A Ga atom (with a share of the trapped electrons; neighbours O at 1.89, 1.90 and 1.91 Å; nearest metal Zn at 2.46 Å; 2.65 Å from the defect) at interstitial H (charge -1; as a hydroxyl; nearest metals In at 2.6 Å, Zn at 2.6 Å, Ga at 2.7 Å, In at 2.7 Å and In at 2.7 Å) in amorphous InGaZnO4 was studied in LAK on r2SCAN geometries (remark: such values missed their lab check; a learned potential made the glass; metals trap two of the electrons, and in HSE06 such forms are almost never as stable as charge +1), where its quadrupole interaction constant C_Q of the ⁷¹Ga nucleus equals -21.6 MHz and its electric-field-gradient (EFG) asymmetry η equals 0.45.